With DFT (PBE), we obtain for Ag1 F2 Li1(1 1 0) (space group I-42d, No. 122) (7.3 Å slab) an ionization potential of 6.29 eV.

Calculations on Ge1 O4 Sn1(1 0 0) (space group Cmmm, No. 65) (9.7 Å slab) with DFT (PBE) yield an ionization potential of 7.73 eV.

With DFT (PBEsol), we obtain for the (010) surface of In2Al2N3P (space group Cm) (5.3 Å film) an ionization potential of 5.33 eV.

Calculations on a 2D slab of Mo1 S2 with DFT (PBE) yield an ionization potential of 5.92 eV.

With DFT-LDA, we obtain for α-cristobalite SiO2(0 0 1) (7.1 Å slab) an ionization potential of 8.37 eV. As measured, SiO2 (amorphous) has an ionisation energy of 9.4 eV.

With DFT (PBEsol), we obtain for Hf1 O3 Pb1(0 0 1) (space group Pnma, No. 62) (11.6 Å slab) an ionization potential of 5.38 eV.

Calculations on As1 Ga3 P2(11-20) (space group P3m1, No. 156) (7.8 Å slab) with HSE06@PBE yield an ionization potential of 5.63 eV.

With HSE06@PBE, we obtain for a 2D slab of Ga2 In4 S1 Se5 (space group Cm, No. 8) (1 monolayer) (remark: doubtful) an ionization potential of 6.45 eV.

Calculations on the (110) surface of zinc-blende GaBi (space group F-43m) (13.4 Å film) with DFT (r2SCAN) yield an ionization potential of 4.10 eV.

Calculations on the (100) surface of LiC (space group Immm) (5.4 Å film) with DFT (PBE) yield an ionization potential of 5.94 eV.

Calculations on a sheet of ZnGeCl6 (space group C2) (2 layers) with PBEsol+D3(BJ) yield an ionization potential of 7.63 eV.

With DFT-LDA, we obtain for a 2D slab of Ga6 S2 Se3 Te1 (space group Cm, No. 8) (3-layer slab) (remark: doubtful) an ionization potential of 5.71 eV.

Calculations on I1 Mg1 P1 Zn1(11-20) (space group P3m1, No. 156) (4.3 Å slab) with hybrid DFT (HSE06) yield an ionization potential of 6.07 eV.

With DFT-LDA, we obtain for a sheet of Ge2SbBiS5 (space group P3m1) (1 layer) (remark: doubtful) an ionization potential of 5.80 eV.

Calculations on alpha-quartz BeF2(0001) (8.7 Å slab) with DFT (PBEsol) yield an ionization potential of 9.63 eV.

With DFT (PBE), we obtain for orthorhombic LaGaO3(1 0 0) (5.5 Å slab) an ionization potential of 5.35 eV.

With r2SCAN+rVV10, we obtain for Al1 F4 K1(1 0 0) (space group I-4m2, No. 119) (7.3 Å slab) an ionization potential of 9.57 eV.

With WC, we obtain for the (11-20) surface of AlBSb2 (space group R3m) (4.0 Å film) an ionization potential of 5.16 eV.

With hybrid DFT (HSE06), we obtain for the (001) surface of rock-salt SnTe (space group Fm-3m) (15.7 Å film) (remark: doubtful: the k-points may have missed a band edge, or a crossing of bands) an ionization potential of 4.26 eV.

With PBEsol+D3(BJ), we obtain for a 2D slab of Br4 Cu1 Ga1 (space group P2/m, No. 10) (1 monolayer) an ionization potential of 4.78 eV.

With LAK, we obtain for I substituting for Se (I_Se) (site 2 of 3) in a sheet of Mo2 S5 Se3 W2 (16.7% I doping) (remark: doubtful) an ionization potential of 4.28 eV.

Calculations on K1 O2 Sb1(0 0 1) (space group C2/c, No. 15) (9.2 Å slab) with DFT (PBEsol) yield an ionization potential of 4.46 eV.

Calculations on a 2D slab of Ga1 In1 S1 Se1 (space group P3m1, No. 156) (1 monolayer) with optB88-vdW (remark: doubtful) yield an ionization potential of 5.99 eV.

With HSEsol, we obtain for the (11-20) surface of InGaSb2 (space group P3m1) (4.5 Å film) an ionization potential of 5.51 eV.